Computed values

We ran HSE06 ΔSCF on r2SCAN+rVV10 geometries on a surface Hf atom (bonded to 7 O and F; 5.5 Å below the adsorbate-free surface's top heavy atom) beside intact adsorbed AlEt3 on fluorinated m-HfO2(-111) at a coverage of 18.3 F atoms nm⁻² (coverage = 0.76/nm2) (remark: its lab check passed, but had no case like this; the surface is metastable, as it has a lower form; partly dissociated, with a bond stretched by over 18%; its calibration, in a metal, may not carry over; a bond of the surface opens; less sure for a transition metal in a compound) and found that its binding energy Eb of the hafnium 4f7/2 level with respect to the vacuum level of the surface without adsorbates (calibrated to one measured line) is 23.97 eV.
When Mn on the In site in zincblende InP in F-43m (spin state with total moment 4 μB for defect charge 0 and 5 μB for defect charge -1) is calculated with HISS (remark: such values missed their lab check), the vertical photoluminescence energy for electron capture at charge 0 is 1.51 eV and the vertical optical ionization energy, hole to the valence band, initial charge state 0 is 0.22 eV.